Computed values

Task: estimate the r2SCAN+rVV10 result for PmCd2F7 (10-10) (P-1).
Answer: surface energy 0.92 J/m²

Task: estimate the r2SCAN+rVV10 result for In7GeCAs7S32 (010) (P1).
Answer: surface energy 0.43 J/m²

Q: What does r²SCAN give for NaU2Hf4P7 (0001) (P-6m2)?
A: The surface energy is 0.64 J/m².

Q: What does r²SCAN give for the (20-21) surface of TaMnGe (P-62m)?
A: The surface energy is 2.00 J/m².

Q: What does r²SCAN give for the (011) surface of Mn4GeP (Pnma)?
A: The surface energy is 1.43 J/m².

Q: What does r²SCAN give for the (104) surface of Ba2Pd3PtTl2In2 (P-4m2)?
A: The surface energy is 0.76 J/m².

Task: estimate the r²SCAN result for Nb13VAlB30 (10-12) (P-6m2).
Answer: surface energy 2.45 J/m²

Task: estimate the r²SCAN result for the (021) surface of ReIrSi2 (P21).
Answer: surface energy 2.10 J/m²

Q: What does r²SCAN give for Ta6WFe6 (11-20) (R-3m)?
A: The surface energy is 2.99 J/m².

Task: estimate the r2SCAN+rVV10 result for RbTh2P3 (0001) (P-3m1) (another cut) (remark: may be polar).
Answer: surface energy 0.99 J/m²

Q: What does r²SCAN give for MgZnSe2 (113) (P-4m2)?
A: The surface energy is 0.62 J/m².

Task: estimate the r²SCAN result for Nb2N3 (112) (P42/nmc).
Answer: surface energy 1.75 J/m²

Q: What does r²SCAN give for BaReO3 (10-10) (P63/mmc)?
A: The surface energy is 1.27 J/m².

Task: estimate the r²SCAN result for Hf2Cu2Ga3 (021) (Cmcm).
Answer: surface energy 1.77 J/m²

Q: What does r2SCAN+rVV10 give for ReN2H (010) (Pmn21)?
A: The surface energy is 0.55 J/m².

Task: estimate the r²SCAN result for Ti3Co4Ga (11-23) (R-3m).
Answer: surface energy 2.62 J/m²